First-principles data

When a sheet of In3GaSe4 (Pm) (1 layer) is calculated with PBE+D3(BJ) (remark: doubtful), the hole conductivity effective mass (directional harmonic mean) is 7.027 m0.

When rhombohedral MgCdGe2O6 (No. 146) is calculated with RPBE, the hole conductivity effective mass (directional harmonic mean) is 2.447 m0.

When monoclinic Ga2YAl2N5 (No. 8) is calculated with DFT-PBEsol, the hole conductivity effective mass (directional harmonic mean) is 0.647 m0.

When monoclinic W3S4Se2 (No. 8) is calculated with GLLB-SC, the hole conductivity effective mass (directional harmonic mean) is 0.686 m0.

When In2Ga2AlP5 (Imm2) is calculated with DFT-PBEsol, the hole conductivity effective mass (directional harmonic mean) is 0.207 m0.

We ran PBEsol+U on tetragonal Ca2CrWO8 (No. 119) (remark: doubtful) and found that its hole conductivity effective mass (directional harmonic mean) is 7.249 m0.

We ran DFT-PBE on monoclinic Li2Al2Se3S (No. 6) and found that its hole conductivity effective mass (directional harmonic mean) is 0.774 m0, its G_VRH is 15.69 GPa, its Hill-averaged Young's modulus is 40.40 GPa, its maximum phonon frequency at Γ (simulation cell) is 528.7 cm-1 and its ΔE_mix vs. R3m LiAlS2 and R3m LiAlSe2 is -17.88 meV per atom.

We ran revPBE on orthorhombic Ti2GeO6 (No. 21) (remark: doubtful) and found that its hole conductivity effective mass (directional harmonic mean) is 2.375 m0.